Computed values

The (10-1) surface of RbAgZrTe2S (space group P21/m) was studied in DFT-r2SCAN, where its ionization energy equals 1.9 eV. The (100) facet of CuIrTe4 (space group No. 14) was studied in r²SCAN+rVV10, where its ionization energy equals 4.5 eV. Within DFT-r2SCAN, the (110) facet of Sc3ZrRh4SbTe3 (space group No. 215) is found to have an ionization energy of 3.7 eV. Within DFT-r2SCAN, the (110) facet of Ba4Zn3Al4Si16 (space group No. 218) is found to have an ionization energy of 3.7 eV. Within DFT-r2SCAN, the (110) facet of Cs2SnTe3 (space group No. 2) is found to have an ionization energy of 4.4 eV. The (100) surface of Li2GeOSe2 (space group Cmc21) was studied in DFT-r2SCAN, where its ionization energy equals 5.5 eV. Within r²SCAN+rVV10, the (010) facet of NbMoTe3I (space group No. 59) is found to have an ionization energy of 4.7 eV. The (001) facet of KBiNiO3 (space group No. 11) (nonmagnetic calculation) was studied in DFT-r2SCAN, where its ionization energy equals 2.7 eV. The (100) facet of V2TeO7 (space group No. 19) was studied in DFT-r2SCAN, where its ionization energy equals 8.1 eV. Within DFT-r2SCAN, the (100) facet of Hf3SnO7 (space group No. 14) is found to have an ionization energy of 5.8 eV. The (110) facet of tetragonal thallium indium diselenide was studied in r²SCAN+rVV10, where its ionization energy equals 4.6 eV. Within DFT-r2SCAN, the (001) facet of CrNbO4 (chromium niobate) (space group No. 60) is found to have an ionization energy of 6.6 eV.